Computed values

1. Si2CN4 [Aea2], Nb(C) defect: DD-RSH-CAM (remark: less sure for a partly filled d or f shell; the carriers may be the host's own; a charge may not be stable; this method missed its lab check) charge-state transition level (-1/-3) referenced to the VBM 5.43 eV, charge-state transition level (-1/-3) under the CBM 2.03 eV
2. product complex of the gas-phase ligand exchange Ni(tmeda)Cl2 + AlI3 → Ni(tmeda)ClI + AlClI2, triplet; tmeda: tetramethylethylenediamine: ωB97X-D3(BJ) entropy relative to the separated reactants at 298 K and 1 bar -192.5 J/(mol K), r_Cl–Al (extra reactant–reactant bond) 2.19 Å, Cl-Al Mayer bond order (extra bond between the reactants) 0.87, overall charge on the first reactant's atoms by Hirshfeld (stockholder) partitioning 0.41 e, summed atomic spin populations Σρ_spin of the reactant 1 fragment 1.84
3. amorphous Y2O3, reaction Y-O + HCl → Y-Cl + H-O of one molecule with one Y-O bond, at one 2.27 Å bond picked for a low product, with the attacked Y bonded to 7 O, and the leaving O to 4 Y at angles of 93°, 123° and 133° to the bond: r2SCAN+rVV10 (remark: this method missed its lab check on reaction energies; a learned potential made the glass; other bonds change too; the search is unsure in glasses with a metal; the molecule falls apart with no barrier; the attacked bond doesn't fully break; includes a lasting rearrangement of the glass; includes a settling of the glass itself) ΔrG at 25 °C and gas partial pressures of 1 bar each -1.67 eV, ΔrG at 400 °C and gas partial pressures of 1 bar each -1.06 eV, ΔrG at 900 °C and gas partial pressures of 1 bar each -0.27 eV
4. Ti5Si3 [P63/mcm], Cd migration by the vacancy mechanism, on Ti's site, paired with a vacancy of Ti: PBEsol on r2SCAN geometries (remark: not checked against measurements; an upper bound; activation energies built on it missed their lab check) diffusion barrier along [001] 2.75 eV, Em (3D), upper bound 3.54 eV, highest transition-state energy among the impurity hops, referenced to the ground-state impurity–vacancy complex 1.21 eV
5. sulfur diffusing along a symmetric Σ3 (112)[1-10] tilt boundary in FCC rhodium: DFT (r2SCAN) (remark: this method missed its lab check) energy difference between substitutional S and the most stable state of S there 0.44 eV, relative energy of the substitutional S–vacancy pair on Rh sites, referenced to the most stable S state there 1.21 eV, E(S interstitial or interstitialcy) − E(most stable S state there) 0.00 eV
6. Pbcn-phase HfO2 with Al and Mo substituting 12.5% and 6.25% of the cations, respectively, relaxed lattice parameters and positions (zero stress), one Hf26Al4Mo2O64 SQS, no configurational averaging: r2SCAN+rVV10 mean Al charge state from Bader partitioning, positive for electron loss 2.60 e, mean Hf charge state from Bader partitioning, positive for electron loss 2.73 e, mean Mo charge state from Bader partitioning, positive for electron loss 2.88 e, mean O charge state from Bader partitioning, positive for electron loss -1.36 e
7. C diffusion along the coincidence interface of Cu(111) with two sheets of graphene, commensurate 12:13 surface cells, θ = 16.1°, ε(graphene) = -1.5%, -1.5%: rev-vdW-DF2 (remark: the same calculation in r2SCAN missed its lab check; an idealized interface) activation enthalpy of diffusion in the [-101] direction, including any defect formation enthalpy 0.41 eV, activation enthalpy of diffusion in the [1-21] direction, including any defect formation enthalpy 0.41 eV, change in diffusion activation energy from bulk to boundary (direction of lowest activation energy) -0.67 eV, Qgb − Qv + E_seg (minimum over directions, E_seg < 0 for segregation) -0.86 eV
8. TS of the protolysis Mo(CH2CHCH2)4(g) + HCl(g) → Mo(CH2CHCH2)3Cl(g) + CH3CHCH2(g), S = 0 pathway, step 2 of 2: ωB97X-D3(BJ) absolute frequency of the imaginary mode 94 cm⁻¹, H···Cl separation in the shorter of the additional bonds joining the reactants 2.21 Å, Mayer BO (H-Cl, shorter additional reactant–reactant bond) 0.17, length of the longer additional bond between the reactants (H-Cl) 2.28 Å, bond order (Mayer) of the longer extra hydrogen–chlorine bond joining the two reactants 0.15, overall charge on the first reactant's atoms by Hirshfeld (stockholder) partitioning 0.54 e
9. (010)-oriented NiSi (Pnma axes, b shortest) with 14.2 oxygen atoms per square nanometer adsorbed on its previously bare surface, removal of one surface atom as NiO(g), A = 1.13 nm² per surface cell: rev-vdW-DF2//r2SCAN+rVV10 (remark: not checked against measurements; a rebuilt layer, which a real surface needn't reach; an upper bound; the starting surface has a lower form) E_removal (easiest site found, any ligands from the surface) 7.64 eV
10. amorphous InZnO_x (In/Zn = 5/1), In atom (bonded to 6 O; to 5 O without the defect; 2.90 Å from the defect) at an O vacancy (charge +2; the missing O was bonded to 4 In; nearest metals In at 1.8 Å, In at 2.4 Å, In at 2.9 Å, In at 3.0 Å and Zn at 3.2 Å): HSE06 on r2SCAN geometries (remark: such values missed their lab check, which had only other elements; a learned potential made the glass) ¹¹⁵In NMR quadrupolar coupling parameter C_Q -247 MHz
11. HfZrO4 [Cmmm], Rh(Hf) defect, Δμi = 0 for all elements, relative to the elemental phases: rev-vdW-DF2 with HSE06 band edges (remark: not checked against measurements) midgap formation energy 8.54 eV, stable charge state q at midgap EF -1 e
12. aqueous oxidation of the Si-Si bond of SiF-Si at a corner of a ten-atom cage cut from silicon and capped with H, as on a (111) face (a cluster model of silicon) by peracetic acid with HF, 1 mol dm⁻³ preassociated etchant, 3 further water molecules treated explicitly, oxidation in more than one elementary step: ωB97M-V/SMD//B3LYP-D4 (remark: this method missed its lab check; the change with temperature is unreliable) Δ‡G at 80 °C (greatest increase from the reactants or any preceding local minimum) 97.1 kJ mol⁻¹, base-10 logarithm of the per-bond Eyring rate in s⁻¹ at 80 °C and a pre-associated etchant concentration of 1 mol L⁻¹ -1.5
13. RhSi [Pnma], Co(Rh) defect: DFT (r2SCAN) (remark: not checked against measurements) solution energy of Co relative to bulk Co and bulk Rh 1.02 eV
14. Pb2ZrTiO6 [R3m], Ar(i) defect: hybrid DFT (HSE06) (remark: a lower state may be missing; the carriers may be the host's own; the host's gap is unsure; the guest may have taken a host atom's site; this method missed its lab check) charge-state transition level (+2/0) referenced to the VBM 1.61 eV, charge-state transition level (+2/0) under the CBM 2.31 eV
15. non-crystalline In2O3, O atom (neighbours In at 2.13 Å (which has 5 O), In at 2.13 Å (5 O), In at 2.26 Å (6 O), In at 2.27 Å (6 O)), defect-free, melt-quenched sample 5: r2SCAN ΔSCF (remark: not checked against measurements; a learned potential made the glass) O 1s XPS binding energy shift vs. the mean over O atoms in the defect-free film 0.55 eV
16. tetragonal SrTiO3, Hg(Ti) defect, total spin moment of 1 μB in the -1 charge state and 0 μB in the -2 charge state: HISS (remark: one charge is never the lowest (negative U); the carrier changes its orbital on the way; depends on the cell's size; may include a distortion of the host itself; such barriers missed their lab check, and real ones can be far lower) electron capture barrier Eb (classical, CCD, initial charge state q = -1) 0.48 eV, Marcus activation energy for electron capture by the defect in charge state -1 0.51 eV, Marcus-theory energy barrier to hole capture, initial charge -2 0.00 eV